First-principles data

Formula & Symmetry & Case & Functional & Remark & Result \\
\hline
Ag2ZnPbTe4 & I-42m & at 2 GPa & GGA-PBEsol & without LO-TO splitting & ω$_{max}$(Γ) 198 cm-1 \\
MgCd$_3$O$_4$ & Cmmm & - & r²SCAN & - & mean atomic volume 12 Å³/atom \\
CaMgBiH & P4/nmm & - & LDA (VWN) & doubtful: the gap is so narrow that the bands may be crossed or inverted & theoretical bandgap 0.0 eV \\
BaSrSe2O6 & R-3 & - & r2SCANh & - & theoretical lowest direct bandgap 5.775 eV \\
NbCuNi6 & Cmmm & at 8 GPa & r²SCAN & - & mean atomic volume 11 Å³/atom \\
Cd$_2$Mn$_2$SeTe$_3$ & P3m1 & - & DFT-LDA & not the ground state; doubtful: it includes the strain energy of another functional's geometry & formation energy 0.0 eV atom⁻¹ \\
ScInN$_2$ & P3m1 & -3% uniaxial strain along [1-100] & HSE & - & theoretical lowest direct bandgap 2.344 eV \\
PtZn$_3$ & Pmm2 & - & HSE & - & DOS within ~0.2 eV of E$_F$ 0.243 states/eV per atom; mean Fermi velocity ⟨v$_F$⟩ 11.32 10⁵ m/s; G$_{VRH}$ 51.78 GPa; VRH Young's modulus 137.2 GPa; Hill-averaged Poisson ratio 0.325; polycrystalline longitudinal sound velocity 4.214 km s⁻¹ \\
Sn$_2$HfTe$_6$ & C2/m & - & rVV10 & - & mean atomic volume 33 Å³/atom \\
SrCd2Ge2 & I4/mmm & - & WC & - & DOS within ~0.2 eV of E$_F$ 0.411 states/eV per atom \\
BaSrNBr & R3m & - & PET-OMAD-S (machine-learned potential) & - & formation energy -1.4 eV atom⁻¹ \\
BaAsF & Cmcm & - & HSE & - & G$_{VRH}$ 25.30 GPa; VRH Young's modulus 64.20 GPa; Hill-averaged Poisson ratio 0.269; polycrystalline longitudinal sound velocity 3.897 km s⁻¹; shear sound speed (polycrystalline) 2.192 km s⁻¹; elastic Debye temperature θ$_D$ 250.7 K \\